{"compound": "hydroxylated monoclinic ZrO2 (-111) surface with a bridging OH density of 4.5 nm⁻²", "system": "reaction Si(nPr)(OMe)3 → Si(nPr)(OMe)2* + OMe* (Si(nPr)(OMe)3 = trimethoxy(propyl)silane), 1.33 nm² supercell", "method": "HSE06-D3(BJ)//r2SCAN+rVV10", "remark": "r2SCAN+rVV10 missed its lab check on barriers; includes a rearrangement of the surface", "activation barrier from the adsorbed state [eV]": 0.76}
{"compound": "strontium-doped tetragonal HfO2 (space group P42/nmc) with Sr on 6.25% of its cation sites and compensating vacancies on 3.12% of its O sites", "system": "epitaxially strained to the (111) plane of the polar phase at +2% biaxial strain, in its own lowest-energy orientation, single Hf30Sr2O62 SQS", "method": "PBEsol", "remark": "the same calculation in r2SCAN+rVV10 missed its lab check; the tetragonal cell is distorted, and is tetragonal only on average", "direction-averaged clamped-strain static permittivity": 29.5, "static κ normal to the film at fixed strain, fourfold axis about 55° off the film normal": 24.2, "smallest principal component of the clamped static dielectric tensor": 23.3, "middle eigenvalue of the static dielectric tensor at fixed strain": 29.8, "highest principal static relative permittivity at constant strain": 35.4}
{"compound": "gas-phase dissociation TiF4(OMe2)⁺ (in loosely held pieces) → TiF4⁺ + Me2O", "method": "ωB97M-V//ωB97X-D3(BJ)", "remark": "not checked against measurements", "dissociation energy (T = 0 K) [eV]": 4.86}
{"compound": "gas-phase dissociative ionization e⁻ + MoO2Cl(NEtMe) → MoOCl(NEtMe) + O⁺ + 2 e⁻", "method": "PBE0-D3(BJ)//ωB97X-D3(BJ)", "remark": "not checked against measurements; a ground state's spin is unsure", "thermochemical threshold at 0 K [eV]": 20.15}
{"compound": "N on O's site in amorphous In-Ga-Zn oxide (In:Ga:Zn = 3:2:1)", "method": "HSE06", "remark": "a learned potential made the glass; not checked against measurements, and a related check on crystals missed; a single hole may be bound too weakly", "standard deviation over sites of the effective correlation energy U [eV]": 0.31}
{"compound": "w-GaN:Dy with Dy at 8.33% of cation sites", "system": "stress-free, Ga44Dy4N48 SQS supercell, one configuration", "method": "HSE06", "remark": "the same calculation in r2SCAN+rVV10 missed its lab check", "ε∞ perpendicular to c": 5.27, "high-frequency relative permittivity ε∞ along c": 5.40}
{"compound": "Pt(001)/P4mm-BaTiO3(001)/Pt(001) junction in short circuit", "system": "25 cation planes thick, ending in TiO2, fcc Pt strained to fit the film, abrupt single-domain model", "method": "r2SCAN+rVV10", "remark": "not checked against measurements; carriers spilled into the film in r2SCAN+rVV10, so barriers and fields reflect a pinned band edge, not the interface", "Pz(E = 0) of the mid-film structure [μC cm⁻²]": 29.2, "electric flux density at the center of the film [μC cm⁻²]": 28.5}
{"compound": "iridium (Ir)", "space_group": "Fm-3m, No. 225", "system": "substitutional Cu", "method": "r2SCAN", "Ω_rel (supercell size: 216 sites) [Å³]": -2.0, "distance from the point-defect atom to the closest iridium atom [Å]": 2.71, "QTAIM charge of the Cu defect atom [e]": 0.40}
{"compound": "amorphous 4:2:3 indium-gallium-zinc oxide", "system": "In atom (bonded to 6 O; 3.48 Å from the defect) at interstitial H (charge -1; as a hydroxyl; nearest metals Zn at 2.6 Å, In at 2.6 Å, In at 2.7 Å, Ga at 2.8 Å and Ga at 3.1 Å)", "method": "HSE06 on r2SCAN geometries", "remark": "such values missed their lab check, which had only other elements; a learned potential made the glass; it may ionize in a larger cell; metals trap two of the electrons, and in HSE06 such forms are almost never as stable as charge +1", "¹¹⁵In quadrupole coupling C_Q (eQV_zz/h) [MHz]": -301}
{"compound": "δ-AuSn", "space_group": "P63/mmc", "method": "PBEsol + Boltzmann transport", "remark": "the same calculation in r2SCAN missed its lab check", "a-axis phonon-limited resistivity at 295 K [μΩ cm]": 9.64, "phonon-limited electrical resistivity along c at 295 K [μΩ cm]": 13.5, "orientationally averaged phonon-limited resistivity at 295 K [μΩ cm]": 10.7}
{"compound": "surface decomposition of Al(C2H5)F2* to Al(C2H5)F* + F* on the Al termination of RuAl(100)", "method": "harmonic transition-state theory on RPBE//rev-vdW-DF2", "200 °C forward rate constant, log10(k/s⁻¹)": 3.3, "300 °C forward rate constant, log10(k/s⁻¹)": 5.1, "400 °C forward rate constant, log10(k/s⁻¹)": 6.3, "base-10 logarithm of the per-site reverse rate constant in s⁻¹ at 300 °C and unit coverages": 10.0, "log10 of the probability of reaction per surface impingement from the gas at 300 °C": 0.0}
{"compound": "reactant complex of the gas-phase abstraction TiCpCl3 + SiH3 → TiCpCl2 + SiH3Cl", "system": "2S+1 = 2", "method": "r2SCAN-D4//ωB97X-D3(BJ)", "remark": "not checked against measurements", "enthalpy minus the summed enthalpies of the isolated reactants, all at 298 K [kJ mol⁻¹]": -4.4}
{"compound": "the gas-phase ion-pair formation e⁻ + Ir(thd) → Ir⁻ + thd⁺ (rearranged) + e⁻", "system": "thd: 2,2,6,6-tetramethyl-3,5-heptanedionato", "method": "ωB97M-V//ωB97X-D3(BJ)", "remark": "not checked against measurements", "thermochemical threshold at 0 K [eV]": 7.84}
{"compound": "an isolated pair of neutral Fe and Kr atoms", "system": "lowest electronic state found, head-on collision, by centre-of-mass energy", "method": "scalar-relativistic MP2", "remark": "not checked against measurements; less sure, as one determinant describes the pair poorly; far from CCSD(T), as second order isn't enough", "classical turning point at 10 eV [Å]": 1.561}
{"compound": "bare α-Al2O3(0001)", "system": "etch step SF4(g) → F (on 1 Al) + SF3 (near the surface, with no covalent bond to it), where the SF3 is held as a cation (SF4 breaking its S-F bond), 1.37 nm² cell", "method": "r2SCAN+rVV10", "scissile F–S bond length in the transition structure [Å]": 2.25}
{"compound": "Ca-substituted perovskite SrZrO3 (2 Ca on Sr sites per 8 formula units)", "system": "one SQS realization, zero-stress geometry, s.g. P21/m", "method": "PBEsol", "remark": "not checked against measurements", "lowest Γ-point optical phonon frequency (40-atom cell, no LO-TO splitting) [cm⁻¹]": 67, "highest Γ-point optical phonon frequency (40-atom cell, without LO-TO splitting) [cm⁻¹]": 771}